Within vdW-DF-cx, a (110) slab of NiCu$_4$ (about 8 Å thick ({210} on the underlying cubic axes), with Co for the outermost Cu) is found to have a work function of 4.08 eV. Within MS-PBEl, a (10$\bar{1}$0)-oriented surface of Mg$_2$IrAl$_3$ (space group #194) (13.6 Å film) is found to have a work function of 3.72 eV. Within HSE06 hybrid DFT, the (100) surface of NiPS (space group P21/c) (11.0 Å film) is found to have a work function of 5.16 eV. Within HSE06 hybrid DFT, a (110)-oriented surface of TiNb (space group #123) (14.5 Å film) is found to have a work function of 4.73 eV. Within r2SCAN+SOC, the (110) surface of rock-salt InAs (space group Fm-3m) (8.0 Å film) is found to have a work function of 4.88 eV. In the lab, InAs (F-43m) shows a work function of 4.9 eV (single crystal, (110) face, cleaved facet). A (001)-oriented surface of Ru$_2$O$_5$ (space group #12) (9.7 Å film) was studied in r2SCAN+SOC, where its work function equals 6.51 eV. Within DFT-LDA, a (100)-oriented surface of Ir$_8$Cu (space group #139) (16.2 Å film) is found to have a work function of 4.65 eV. A (010)-oriented surface of Sc$_6$Zn$_5$Si (space group #65) (14.0 Å film) was studied in HSE06 hybrid DFT, where its work function equals 3.99 eV. Within HSE06 hybrid DFT, a (10$\bar{1}$0)-oriented surface of bcc vanadium (11.1 Å film) is found to have a work function of 3.95 eV. Measurements on V (Im-3m) find a work function of 4.3 eV (bulk). Within HSE12, a (11$\bar{2}$0)-oriented surface of CoAg (space group #156) (6.7 Å film) (remark: doubtful: the cells may be in different spin or electronic states, so their differences needn't come from the stated change) is found to have a work function of 3.96 eV. Within GGA-PBEsol, a (110)-oriented surface of Zr$_4$WZn$_3$ (space group #123) (4.7 Å film) is found to have a work function of 4.10 eV. Within mTASK, a (110)-oriented surface of MgScHfFe (space group #99) (8.6 Å film) is found to have a work function of 3.37 eV. Within HSE06 hybrid DFT, a (110) film of Rh8Pt (about 11 Å thick ({100} on the underlying cubic axes)) is found to have a work function of 5.24 eV. A (100)-oriented surface of Ti$_5$PtZn$_2$ (space group #139) (5.7 Å film) was studied in HISS, where its work function equals 4.07 eV. Within GGA-PBEsol, a (110)-oriented surface of Co$_2$Pt$_3$ (space group #139) (5.7 Å film) is found to have a work function of 5.36 eV. A (010)-oriented surface of PtPdTe$_2$Se$_2$ (space group #7) (19.6 Å film) was studied in HSE06 hybrid DFT, where its work function equals 4.62 eV.